Calculations on HfSi3C4 [Amm2] (Pm-type ordering) with RPA@r²SCAN yield an E − E(Amm2 ordering) of -0.011 meV per atom. With SevenNet-0 (machine-learned potential), we obtain for Ti3Ir2NiIn2Si [Amm2] (Pm order with 30% unlike pairs) (remark: doubtful: a label or description may not fit the structure that was computed) an E − E(Amm2 ordering) of 0.000 meV per atom. With DFT (LDA), we obtain for PbSnTe2 [P-1] (P-1-type ordering) (remark: doubtful: it includes the strain energy of another functional's geometry) an E − E(Amm2 ordering) of 0.320 meV per atom. With MS1, we obtain for ordered Sn0.25Ge0.125Si0.625 [Ima2] (remark: doubtful: it includes the strain energy of another functional's geometry) an E − E(Amm2 ordering) of 8.174 meV per atom. With SevenNet-l3i5 (machine-learned potential), we obtain for Sr3Pd3Ga2Sn [Cm] an E − E(Amm2 ordering) of 1.492 meV per atom. Calculations on In3GaP2As2 [C2] with DFT-HSE06 (remark: doubtful: the cell may not be fully relaxed) yield an E − E(Amm2 ordering) of -0.424 meV per atom. With B3PW91, we obtain for B2PN [Cmm2] (Pmm2 configuration, 67% heteroatomic pairs) (remark: doubtful: it includes the strain energy of another functional's geometry) an E − E(Amm2 ordering) of 3.554 meV per atom. With DFT-HSE06, we obtain for GeSn3TeSe3 [Imma] (Imma configuration, 42% heteroatomic pairs) (remark: doubtful: it includes the strain energy of another functional's geometry) an E − E(Amm2 ordering) of 32.19 meV per atom. With optB88-vdW, we obtain for WMo2CrC4 [Cm] (remark: doubtful: it includes the strain energy of another functional's geometry) an E − E(Amm2 ordering) of -2.127 meV per atom. With GFN1-xTB (tight binding), we obtain for Ga4As3Bi [Amm2] (Pm order) an E − E(Amm2 ordering) of 0.001 meV per atom. Calculations on BaSrZr2O6 [Fm-3m] with rigid-ion Morse (force field) (remark: doubtful) yield an E − E(Amm2 ordering) of 1.758 meV per atom. Calculations on KTlInF7 [Immm] (Imm2 order with 100% unlike pairs) with B1WC (remark: doubtful: it includes the strain energy of another functional's geometry) yield an E − E(Amm2 ordering) of -2.699 meV per atom. With optPBE-vdW, we obtain for Ru4PtNi [Pm] (Pm order) (remark: doubtful: it includes the strain energy of another functional's geometry) an E − E(Amm2 ordering) of -8.200 meV per atom. Calculations on TaWRh4Ni2 [P1] with GAM (remark: doubtful: it includes the strain energy of another functional's geometry) yield an E − E(Amm2 ordering) of 4.156 meV per atom. With DFT-HSE06, we obtain for Mn2Ga2AlIn [Cm] (remark: doubtful: it includes the strain energy of another functional's geometry) an E − E(Amm2 ordering) of 6.446 meV per atom. Calculations on Yb3Ag2HgGe3 [Imm2] with DFT-r2SCAN yield an E − E(Amm2 ordering) of 0.566 meV per atom.